DFT results

Task: estimate the DFT (PBEsol) result for CaCd3O2S2 (Pmm2) (remark: doubtful: the cell and its end members may not have kept one structure).
Answer: energy of mixing from Ca2OS and Cd2OS in the Pmmn structure -42.23 meV/atom

Task: estimate the DFT (PBEsol) result for Ca3CdO2S2 (Pmm2) (remark: doubtful: the cell and its end members may not have kept one structure).
Answer: energy of mixing from Ca2OS and Cd2OS in the Pmmn structure -22.86 meV/atom